DFT results

Within DFT (PBEsol), monoclinic NbPd [C2/m, no. 12] is found to have a v_t (polycrystal) of 2.269 km/s and a Θ_D (elastic) of 302.4 K. As replacing Ti in anti-CdI2-type dititanium oxide (on 1 of 18 sublattice sites) was studied in GFN1-xTB (tight binding), where its average DOS within approximately ±0.4 eV of the Fermi level equals 2.606 states/eV per atom. Within DFT (r2SCAN), tetragonal Fe6Co2N(101) [I4/mmm, no. 139] (d_slab = 8.2 Å) is found to have a mean nearest-neighbor separation of 2.041 Å, a separation of the film's two opposite outermost atomic planes of 6.973 Å and a minimum atomic pair distance r_min of 1.861 Å. Within SG4, tetragonal TaNb5W2 [I4/mmm, no. 139] is found to have an average DOS within approximately ±0.2 eV of the Fermi level of 1.103 states/eV per atom. N substituting for O in Sc9In3O2 [P-3m1] (1 in 4) was studied in DFT (PBEsol), where its average DOS within approximately ±0.4 eV of the Fermi level equals 0.858 states/eV per atom. rhombohedral CdInAsS(11-20) [R3m, no. 160] (d_slab = 6.3 Å) was studied in hybrid DFT (HSE06), where its calculated band gap equals 1.92 eV. Within HISS, a neutral S vacancy defect (site 2 of 2) in tetragonal KNaLi2S2 [P4mm, no. 99] (24-atom supercell) is found to have a calculated largest spacing between adjacent energy levels near the Fermi level of 2.730 eV and a calculated gap between the highest occupied and lowest unoccupied levels of 1.049 eV. orthorhombic InGaAl3P5(100) [Imm2, no. 44] (d_slab = 7.8 Å) was studied in DFT (r2SCAN), where its E_vac − E_CBM equals 4.15 eV. Within MACE-MPA-0 (machine-learned potential), Zn replacing Cu in triclinic Rb2CuTaSe4 [P-1, no. 2] (on 1 of 4 sublattice sites) is found to have an energy of substitution of -0.10 eV. rhombohedral Ti2In2N(11-20) [R-3m, no. 166] (d_slab = 7.8 Å) was studied in hybrid DFT (HSE06), where its calculated band gap equals 0.00 eV. Sb replacing Te (site 1 of 5) in monoclinic Cd5ZnSeTe5 [Cm, no. 8] (on 1 of 15 sublattice sites) was studied in hybrid DFT (HSE06) (remark: doubtful: it includes the strain energy of another functional's geometry), where its energy of substitution equals 2.06 eV. Within hybrid DFT (HSE06), the (100) surface of ZrPd7As2 [I4/mmm] (6.1 Å film) is found to have an average DOS within approximately ±0.2 eV of the Fermi level of 0.468 states/eV per atom. Within DFT (LDA), neutral Zn on the La site in tetragonal La2MnZnN [P4/mmm, no. 123] (30-atom supercell) is found to have an average DOS within approximately ±0.4 eV of the Fermi level of 0.706 states/eV per atom, a M_tot per cell of 0.001 Bohr magnetons and a highest spin magnetic moment among all atomic sites of 3.306 Bohr magnetons. Within MACE-MPA-0 (machine-learned potential), orthorhombic HgZn2Te3 [Imm2, no. 44] is found to have a B_0 of 40 GPa. orthorhombic Pt5Ni(010) [Cmmm, no. 65] (d_slab = 11.6 Å) was studied in DFT (PBEsol), where its workfunction equals 5.72 eV. Ca replacing Ti in beta-aluminium titanate [Cmcm, no. 63] (on 1 of 6 sublattice sites) was studied in DFT (PBEsol), where its energy of substitution equals 5.25 eV.